When (0001)-oriented wurtzite Al0.67Sc0.33N between shorted (110)-oriented molybdenum electrodes (8 cation planes thick, ordered alloy with zigzag chains of the rarer cation, bcc Mo strained to fit the film, single domain, with 1/3 O added for each outermost cation at its top interface) is calculated with PBEsol on r2SCAN+rVV10 geometries (remark: not checked against measurements; an interface reacted), the difference in average electron barrier height of the two interfaces (polarization up minus down) is -0.27 eV and the net energy change on reversing the polarization from down to up is -0.62 J/m².
When a ferroelectric o-phase (Pca21) ZrO2 (001) layer between two grounded Mo (110) contacts (8 cation planes thick, bcc Mo strained to fit the film, abrupt single-domain model, polarization counted from cubic fluorite, with 1/2 O removed and 1/2 F added for each outermost cation at its top interface) is calculated with RPBE on r2SCAN+rVV10 geometries (remark: not checked against measurements), the difference in average electron barrier height of the two interfaces (polarization up minus down) is 0.12 eV and the net energy change on reversing the polarization from down to up is -0.13 J/m².
We ran r2SCAN+rVV10 on a ferroelectric o-phase (Pca21) HfO2 (111) layer between two grounded Ru (0001) contacts (6 cation planes thick, hcp Ru strained to fit the film, abrupt single-domain model, polarization counted from cubic fluorite, with 1 O added for each outermost cation at its top interface) (remark: not checked against measurements) and found that its difference in average electron barrier height of the two interfaces (polarization up minus down) is -0.07 eV, its net energy change on reversing the polarization from down to up is -0.62 J/m² and its top-electrode voltage at which both polarization states are equally stable (to first order) is 0.97 V.